Calculated properties

compound	symmetry	system	method	remark	shortest Al–N bond in the Al dislocation core [Å]	longest Al–N bond length in the Al dislocation core [Å]	d_Al-Al (Al core) [Å]
AlN	P6₃mc, #186	sessile 1/6⟨20-23⟩ partial bounding an I1 basal stacking fault, b = 1/6⟨2-203⟩, ξ = ⟨11-20⟩, SF plane (0001), best core geometry from the search, dipole configuration under periodic boundary conditions, core spacing 16 Å	DFT-r2SCAN	not checked against measurements	1.82	2.11	2.55